First-principles data

Formula; Space group; System; Theory; Remark; Result
KAlMo2O8; P-3m1; (10-10) surface, 4.9 Å film; PBE; -; ionization energy 6.30 eV
GeNbSiTi; Cm, #8; neutral vacant Ti site (Va_Ti), 32-atom supercell, referenced to the pure elements; MACE-MPA-0 (machine-learned potential); -; defect formation energy 1.99 eV
CoC2N2S2; C2/m; sheet, 1 layer; r2SCAN+rVV10; doubtful; ionization energy 5.66 eV
(11-20)-oriented B2NP surface; R3m, #160; 5.8 Å thick layer; PBEsol; -; ionization energy 5.39 eV
CrPSe4; C2/m; sheet, 1 layer; HSE06; -; theoretical band gap 1.16 eV
CN3Ta2W2; P3m1, #156; -; PBEsol; -; energy of formation -0.74 eV/atom
(010)-oriented GeSc2Se2Te2 surface; Imm2, #44; 8.5 Å thick layer; HSEsol; -; theoretical band gap 1.27 eV
Ge2N8Si3Zr; Pm, #6; -; LDA; doubtful: it includes the strain energy of another functional's geometry; energy of mixing from Ge3Si3N8 and Zr3Si3N8 in the Pm structure 46.82 meV/atom
(11-20)-oriented C2MoTa surface; P-6m2, #187; 4.4 Å thick layer; PBEsol; -; work function 4.28 eV
Na4SnS4 (sodium orthothiostannate); P-42_1c, #114; (001)-oriented surface, 3.5 Å thick layer; PBEsol; -; "mean distance to the nearest neighbour 2.563 Å; distance between the film's outermost nuclei 2.200 Å; shortest distance between two atoms 2.439 Å"
Hg2MgN2; P-3m1, #164; neutral vacant Hg site (Va_Hg), supercell of 35 atoms; r2SCAN; -; density of states within about 0.4 eV of the Fermi level 0.435 states/eV per atom
(11-20)-oriented Si3Sn surface; P3m1, #156; H-terminated 8.1 Å slab; r2SCAN; -; electron affinity 3.15 eV
(11-20)-oriented CCdSSi surface; P3m1, #156; 5.0 Å thick layer; AM05; -; work function 4.26 eV
As2BrClSSe; Pm, #6; -; PBE+D3(BJ); doubtful; hole mass (harmonic mean over directions) 2.011 m_e
(010)-oriented Al4AsSb3 surface; Cm, #8; 10.7 Å thick layer; PBEsol; -; electron affinity 4.49 eV
CoNiSi4; P4/mmm; -; LDA; doubtful: it includes the strain energy of another functional's geometry; energy of formation -0.47 eV/atom